Simulation summary

C15 CaPd₂ (Fd-3m, cubic) was studied in r2SCAN, where its bulk modulus equals 105 GPa.

Within SevenNet-l3i5 (machine-learned potential), SnTiC2 (R-3m) is found to have a bulk modulus of 226 GPa.